Calculated properties

We ran PBEsol ΔSCF on r²SCAN+rVV10 geometries on a surface Mo atom (bonded to 2 O and 10 Mo, and to Ru of the adsorbate; 1.1 Å below the adsorbate-free surface's top heavy atom) beside intact adsorbed (benzene)(1,3-cyclohexadiene)ruthenium on Mo(110)-(2×1) with 0.5 ML of O in threefold hollow sites (coverage 0.89 per nm²) (remark: its lab check passed, but had no case like this; partly dissociated, with a bond stretched by over 18%; at best metastable, as a reacted form is lower) and found that its binding energy Eb of the molybdenum 3d5/2 level with respect to the Fermi energy after calibration to one experimental line is 228.14 eV and its Mo 3d5/2 core-level shift with respect to the substrate line is 0.24 eV.